crystal, system, functional, remark, "average bond-vector distortion on doping, cation layer 1 counted from the dopant side [Å]", "average bond-vector distortion on doping, cation layer 2 counted from the dopant side [Å]", "average bond-vector distortion on doping, cation layer 3 counted from the dopant side [Å]", "average bond-vector distortion on doping, cation layer 4 counted from the dopant side [Å]", "average bond-vector distortion on doping, cation layer 5 counted from the dopant side [Å]", "average bond-vector distortion on doping, cation layer 6 counted from the dopant side [Å]"
a free-standing (-111) film of 6 cation layers cut from monoclinic (P21/c) HfO2, "bare, doped with 1 Al for Hf and 1 interstitial H per 44 Å² cell, dopants in the second cation layer", r2SCAN+rVV10, not checked against measurements, 0.12, 0.22, 0.06, 0.03, 0.01, 0.01